DFT results

PET-MAD-S 1.6 (machine-learned potential) gives BaAl₄ (I4/mmm, #139) ((001) biaxial strain, ε∥ = +4.5%, ε⊥ = 0) an energy relative to the unstrained cell of 32.24 meV/atom and a mean in-plane stress, positive in tension of 4.431 GPa.